Computed values

With PBEsol, we obtain for SiGe (P63/mmc) a mass density of 4.756 g/cm^3, a nearest-neighbor distance averaged over all atoms of 2.601 Å, a cell parameter a of 3.712 Å, a unit-cell parameter c of 5.894 Å and a shortest interatomic distance involving Si of 2.601 Å. With LDA, we obtain for Mn$_{2}$Co$_{4}$SiSb (R-3m, rhombohedral) a mass density of 8.947 g/cm^3, a nearest-neighbor distance averaged over all atoms of 2.358 Å, a cell parameter a of 4.005 Å and a Si-site bond length averaged over the 8 nearest neighbours of 2.403 Å. Calculations on BaCu$_{2}$PAs (P4mm, tetragonal) with r2SCAN yield a mass density of 5.165 g/cm^3, a nearest-neighbor distance averaged over all atoms of 2.497 Å, a cell parameter a of 4.174 Å, a unit-cell parameter c of 6.833 Å and a Cu-site bond length averaged over the 4 nearest neighbours of 2.400 Å. With PBEsol, we obtain for CdCoF$_{4}$ (Cmmm, orthorhombic) (collinear AFM, moments changing sign from one (001) plane to the next) a mass density of 5.154 g/cm^3 and a nearest-neighbor distance averaged over all atoms of 2.051 Å.